{"formula": "HF-modified hydroxylated m-HfO₂(-111) (2.3 terminal + 2.3 bridging OH/nm², plus 0.8 HF/nm²)", "case": "recoil ejection of F from the surface, kick along the outward normal to the F atom, which has 1 F-Hf bond to the surface and lies 0.16 Å below the highest atom, 1.31 nm² cell at 0 K, one trajectory after a recoil of 8.036 eV", "xc": "r²SCAN molecular dynamics", "atomic-sphere-projected spin magnetic moment of the fluorine at 6.12 fs into the trajectory [μ_B]": 0.00, "atomic-sphere-projected spin magnetic moment of the fluorine at 12.89 fs into the trajectory [μ_B]": 0.00, "atomic-sphere-projected spin magnetic moment of the fluorine at 19.12 fs into the trajectory [μ_B]": 0.00, "atomic-sphere-projected spin magnetic moment of the fluorine at 27.3 fs into the trajectory [μ_B]": 0.00, "atomic-sphere-projected spin magnetic moment of the fluorine at 36.16 fs into the trajectory [μ_B]": 0.00, "atomic-sphere-projected spin magnetic moment of the fluorine at 43.66 fs into the trajectory [μ_B]": 0.00}